First-principles data

We ran DD-RSH-CAM on CdZn3S3Se [P3m1, no. 156] and found that its calculated direct band gap is 3.083 eV.
When LiSb3O4F2 [Amm2, no. 38] is calculated with HSE06, the calculated direct band gap is 3.555 eV.
We ran revPBE0 on ZnAlNO [Pmc21, no. 26] and found that its calculated direct band gap is 4.621 eV.
We ran rVV10 on ScSnSbTe4 [R3m, no. 160] (+1% [0001] uniaxial strain) and found that its calculated direct band gap is 0.500 eV.
When InGa6P5As2 [R3m] is calculated with DD-PBE0, the calculated direct band gap is 0.964 eV.
We ran DSH on K2SrTa2O7 [I4/mmm, no. 139] (under an applied pressure of 3 GPa) and found that its calculated direct band gap is 5.581 eV.
We ran DD-RSH-CAM on Fr2YInI6 [Fm-3m, no. 225] and found that its calculated direct band gap is 3.958 eV.
We ran HSE06 on LiCu3TiSe4 [P-43m, no. 215] and found that its calculated direct band gap is 2.692 eV.
When BaY2S2Se2 [Cccm, no. 66] (at the lattice parameters of BaIn2S2Se2) is calculated with r2SCAN0, the calculated direct band gap is 3.767 eV.
When Mg2CdP2 [P3m1, no. 156] (at the lattice parameters of Mg2ZnP2) is calculated with HSE06, the calculated direct band gap is 2.158 eV.
We ran HSE06 on AuTaO3 [R-3c, no. 167] (at the lattice parameters of AgTaO3) and found that its calculated direct band gap is 2.594 eV.
We ran evGW0@r2SCAN on Zn2GeSiN4 [I-42m, no. 121] (-1% [001] uniaxial strain) and found that its calculated direct band gap is 3.641 eV.
We ran DD-RSH-CAM on SrMg2Zr2O7 [Imm2, no. 44] and found that its calculated direct band gap is 7.024 eV.
We ran HISS on Cd2Si2P3Sb [C2] (on the lattice of Cd2Si2P3As) and found that its calculated direct band gap is 1.573 eV.
When SrCd2O3 [Immm, no. 71] (at the lattice parameters of SrZn2O3) is calculated with DD-r2SCANH, the calculated direct band gap is 3.518 eV.
When MgCd2ZnO4 [P3m1, no. 156] is calculated with HSE06, the calculated direct band gap is 1.516 eV.
When RbPtO6Cl [P312] is calculated with CAM-B3LYP, the calculated direct band gap is 6.818 eV.
We ran HSE06 on Na2Ga2OSe3 [C2, no. 5] and found that its calculated direct band gap is 2.976 eV.
We ran HSE06 on Na2AcLuSe4 [P2/m, no. 10] and found that its calculated direct band gap is 2.952 eV.
We ran PBEsol on Ba2HfZrO6 [P4/mmm] (-2.4% biaxial strain in the (001) plane, other dimensions held) and found that its calculated direct band gap is 3.441 eV.
When Sc2AlN3 [P-3m1, no. 164] is calculated with evGW0@PBEsol, the calculated direct band gap is 3.201 eV.
When Sc5AuS8 [F-43m] is calculated with HSE06, the calculated direct band gap is 1.831 eV.
When LiZn2GaSe4 [I-42m, no. 121] is calculated with DD-PBE0, the calculated direct band gap is 2.674 eV.
When NaRhS2 [R-3m, no. 166] is calculated with r2SCANh, the calculated direct band gap is 2.029 eV.
When TiSi4C5 [Imm2, no. 44] is calculated with GFN1-xTB (tight binding), the calculated direct band gap is 1.001 eV.
We ran HSE06 on ordered Si0.5Ge0.375Sn0.125 [R3m, no. 160] and found that its calculated direct band gap is 0.416 eV.
When ScAuSe2 [R-3m, no. 166] is calculated with HSE06, the calculated direct band gap is 2.470 eV.
We ran HISS+SOC on In2Ga3P5 [I-4m2] and found that its calculated direct band gap is 2.267 eV. In experiments on Ga0.6In0.4P (alloy, F-43m), the optical gap is 1.85 eV (continuous film 3-3.5 nm thick on GaP(111), ion-implanted and annealed, light absorption edge extrapolation).
When LiSeAsS [Pm, no. 6] is calculated with HSE06, the calculated direct band gap is 0.497 eV, the hole effective mass mh* harmonically averaged over directions is 0.293 m₀, the G_VRH is 20.92 GPa, the polycrystalline Young's modulus (Hill) is 51.14 GPa, the Poisson's ratio from the Hill-averaged bulk and shear moduli is 0.223 and the polycrystalline longitudinal sound velocity is 3.896 km/s.
We ran GW (G0W0@r2SCAN) on KGeO2H [Cmcm] and found that its calculated direct band gap is 6.573 eV.
When magnesium hafnate [C2/m, no. 12] is calculated with PBEsol, the calculated direct band gap is 3.237 eV.
We ran PBEsol on Fr2CdH4 [I4/mmm] (+3.6% shear strain between [001] and [110]) and found that its calculated direct band gap is 1.572 eV.